monoclinic ZrO2, substitutional Te on the O site (TeO), charge +1, spin 1/2, on the O site with 3 Zr at a mean 2.09 Å, about C1 symmetry, nucleus: O with 4 Zr at 2.18 to 2.30 Å and 1 O at 2.51 Å, 2.88 Å from the atom with the most spin by HSE06 (remark: this charge is never the stable one) -> isotropic ¹⁷O hyperfine coupling a -27.8 MHz, axial ¹⁷O hyperfine coupling b (A∥ = a + 2b) -6.85 MHz, net spin on the atom (in its Voronoi cell) 0.053 electrons, net s spin on the atom (in its PAW sphere) 0.003 electrons, net p spin on the atom (in its PAW sphere) 0.034 electrons
monoclinic HfO2 (space group P21/c), In–Sc complex (InHf–ScHf), charge -1, spin 1/2, about C1 symmetry, nucleus: O with 2 Hf at 2.01 to 2.12 Å and 1 In at 2.11 Å, 2.93 Å from the atom with the most spin by DD-PBE0 on HSE06 geometries (remark: a lower, rearranged state exists) -> isotropic ¹⁷O hyperfine coupling a -5.08 MHz, axial ¹⁷O hyperfine coupling b (A∥ = a + 2b) -5.19 MHz, quadrupole coupling eQVzz/h of ¹⁷O -2.63 MHz, net spin on the atom (in its Voronoi cell) 0.028 electrons